{"compound": "CrRh₂Cu", "space_group": "P4/mmm, no. 123", "method": "r²SCAN", "mean Bader charge on chromium atoms [e]": 0.88, "mean Bader charge on rhodium atoms [e]": -0.52, "mean Bader charge on copper atoms [e]": 0.17}
{"compound": "Sr₅CrN₅", "space_group": "C2/m, no. 12", "method": "r²SCAN", "me* [m₀]": 0.89}
{"compound": "Ti₃Ta₂B₆", "space_group": "Cmmm, no. 65", "method": "r²SCAN", "density of states at the Fermi level with spin-orbit coupling [per eV per atom]": 0.28, "cohesive energy including spin-orbit coupling [eV per atom]": 6.98}
{"compound": "La₄RhGa", "space_group": "C2/c, no. 15", "method": "r²SCAN", "formation enthalpy [eV per atom]": -0.52}
{"compound": "ordered SrIn₀.₂₅Al₀.₇₅", "space_group": "Pmm2, no. 25", "method": "r²SCAN", "spectral width of the indefinite-permittivity range [eV]": 0.00, "absorptive part ε2 of the interband dielectric function averaged from 800 to 2500 nm": 19}
{"compound": "ordered NiIn₀.₅Al₀.₅", "space_group": "P4/mmm, no. 123", "method": "r²SCAN", "absolute value of eQV_zz/h at the indium nucleus [MHz]": 85.3, "In NQR frequency ν_NQR (highest line) [MHz]": 14.2, "electric field gradient Vzz at Al [×10²¹ V/m²]": 0.80, "Al quadrupolar asymmetry parameter ηQ": 0.00, "absolute value of eQV_zz/h at the aluminum nucleus [MHz]": 2.83, "Al NQR frequency ν_NQR (highest line) [MHz]": 0.848}
{"compound": "Ta₃Nb₂Fe₂", "space_group": "I4/mmm, no. 139", "method": "r²SCAN", "volume-normalised absorption cross-section of a small spherical particle in water over 400–700 nm [μm²/μm³]": 12, "volume-normalised absorption cross-section of a small spherical particle in water over 700–1350 nm [μm²/μm³]": 3.4}
{"compound": "Sc₃ZrAs₄", "space_group": "Cmmm, no. 65", "method": "r²SCAN", "ρλ figure of merit along the worst transport axis [×10⁻¹⁶ Ω m²]": 22.9}
{"compound": "Y3Ru3Ga", "space_group": "Cmcm", "method": "r²SCAN", "electric field gradient Vzz at Ga [×10²¹ V/m²]": 12.2, "Ga quadrupolar asymmetry parameter ηQ": 0.56, "absolute value of eQV_zz/h at the gallium nucleus [MHz]": 50.4, "Ga NQR frequency ν_NQR (highest line) [MHz]": 26.5}
{"compound": "Li₂PdP₂O₇", "space_group": "Imma, no. 74", "method": "r²SCAN", "pressure derivative of the band gap [meV/GPa]": -32.4, "calculated hydrostatic deformation potential of the gap (dE_g/dlnV) [eV]": 0.88, "calculated hydrostatic deformation potential of the lowest direct gap (dE/d ln V) [eV]": 0.71, "modulus of hydrostatic compression [GPa]": 27.3}
{"compound": "FeAs4", "space_group": "C2/c", "method": "r²SCAN", "distance between the nearest iron and arsenic atoms [Å]": 2.32}
{"compound": "zincblende MgS", "method": "r2SCAN shifted to the HSE06 gap", "energy at which direct absorption first reaches 10 per micrometre [eV]": 5.48, "coefficient of direct absorption for 589 nm light [per μm]": 0.00, "photovoltaic efficiency limit of a 0.5 μm film from direct optical transitions [%]": 0.0}
{"compound": "TlCoInCl₆", "space_group": "C2, no. 5", "method": "r2SCAN+U+rVV10", "formation enthalpy [eV per atom]": -1.22}
{"compound": "Be(OH)₂", "space_group": "P2₁2₁2₁, no. 19", "expt.": "refractive index 1.544 (behoite (β), mean or single listed index)", "method": "r2SCAN shifted to the HSE06 gap", "index of refraction along a at a wavelength of 589 nm": 1.54, "b-axis refractive index at 589 nm": 1.54, "n (E ∥ c, λ = 589 nm)": 1.53}
{"compound": "YTcO₄Br", "space_group": "C2/m, no. 12", "method": "r²SCAN", "a-axis hole effective mass [m₀]": 22, "hole effective mass along the b axis [m₀]": 26}
{"compound": "Y₂MgGeC", "space_group": "P4/mmm, no. 123", "method": "r²SCAN", "volume-normalised absorption cross-section of a small spherical particle in water over 400–700 nm [μm²/μm³]": 13, "volume-normalised absorption cross-section of a small spherical particle in water over 700–1350 nm [μm²/μm³]": 4.9}
{"compound": "Ca₂PtRhO₆", "space_group": "C2/m, no. 12", "method": "r²SCAN", "b-axis electron effective mass [m₀]": 7.4, "electron effective mass along the c axis [m₀]": 16, "electron effective mass along [100] [m₀]": 48}
{"compound": "NbVB₄", "space_group": "P6/mmm, no. 191", "method": "r²SCAN", "compression modulus [GPa]": 295}
{"compound": "CdGaAlS₄", "space_group": "I4̄, no. 82", "method": "r²SCAN", "distance between the nearest aluminum and sulfur atoms [Å]": 2.26, "distance between the nearest gallium and sulfur atoms [Å]": 2.28, "distance between the nearest cadmium and sulfur atoms [Å]": 2.54}
{"compound": "C12H13N5O2", "space_group": "P-1", "method": "r2SCAN with spin–orbit coupling", "spin-orbit-induced spin splitting in the valence band [meV]": 0.00, "VB spin-splitting coefficient α [eV Å]": 0.00, "spin-orbit-induced spin splitting in the conduction band [meV]": 0.00, "spin-splitting coefficient α for conduction electrons [eV Å]": 0.00}
{"compound": "CuNi₅Te₈", "space_group": "F4̄3m, no. 216", "method": "r²SCAN", "density of states at the Fermi energy [per eV per atom]": 0.59}
{"compound": "Rb2Sn(IO3)6", "space_group": "R-3", "method": "HSE", "calculated minimum direct band gap [eV]": 4.77, "calculated band gap in the presence of spin-orbit coupling [eV]": 4.53, "calculated spin-orbit-corrected direct band-gap energy [eV]": 4.71}
{"compound": "Li₆Ge₂O₇", "space_group": "P2₁/c, no. 14", "method": "r²SCAN", "elastic constant C46 [GPa]": 0.2}
{"compound": "SrNi2Zn3", "space_group": "Cmcm", "method": "r²SCAN", "compression modulus [GPa]": 82}